First-principles data

Formula; System; Functional; Remark; Transition level below conduction band (+1/-1) [eV]
Cl_O in a-InGaZnO4; original O-site coordination: 1 Ga + 2 Zn at 1.83, 1.93 and 1.96 Å, respectively; HSE06 (relaxed in HSE06); "a learned potential made the glass; not checked against measurements; one site in one model; includes a lasting rearrangement of the glass"; -1.09